First-principles data

With HSE, we obtain for Cd2SnO4 (Pbam) a calculated maximum bandgap in the neighbourhood of the Fermi energy of 2.070 eV and a calculated energy gap between occupied and unoccupied states of 2.070 eV.
Calculations on a neutral missing Y atom (v_Y) in In3N6Sc2Y (No. 123) (48-atom cell) with r2SCAN+rVV10 (remark: doubtful: the moment doesn't fit the electron count, so bands are partly filled on this k-mesh) yield a calculated maximum bandgap in the neighbourhood of the Fermi energy of 0.913 eV and a calculated energy gap between occupied and unoccupied states of 0.000 eV.